Simulation summary

Within HSE06 hybrid DFT, Ru on Sn's site in rutile SnO2 (space group P42/mnm) (charge +1, spin 3/2, about D2h symmetry, nucleus: O with 1 Ru at 1.95 Å and 2 Sn at 2.11 to 2.13 Å, 1.95 Å from the atom with the most spin, mean of 4 alike) is found to have a ¹⁷O A_iso of -3.46 MHz, an anisotropic part b of the ¹⁷O hyperfine interaction (A∥ = a_iso + 2b) of -5.21 MHz, a ¹⁷O quadrupole coupling constant of 5.98 MHz, an asymmetry of the EFG tensor of 0.46, an atomic spin population (Voronoi partitioning) of 0.129 electrons and a s-projected spin magnetization within the atom's PAW sphere of 0.002 electrons.